Task: estimate the r2SCAN result for Sb replacing Bi (Sb(Bi)) in Ti6ZnBi in Pm-3 (1/4 substitution).
Answer: density of electronic states g(E) within roughly 0.4 eV on either side of the Fermi level 1.296 states/eV per atom